When C10H16N2O3Se4 (space group C2/c) is calculated with r2SCAN+D3(BJ), the theoretical density is 2.258 g/cm³, the average nearest-neighbour interatomic distance is 1.217 Å, the unit-cell parameter a is 25.99 Å, the length of lattice vector b is 4.094 Å, the length of lattice vector c is 15.11 Å and the conventional unit cell angle β is 104.9 deg. We ran PBEsol on Au2Hg2Y2Zn (space group P-1) (P-1 order with 75% unlike pairs) and found that its theoretical density is 11.75 g/cm³, its average nearest-neighbour interatomic distance is 2.743 Å, its unit-cell parameter a is 5.417 Å, its length of lattice vector b is 7.548 Å and its length of lattice vector c is 8.212 Å.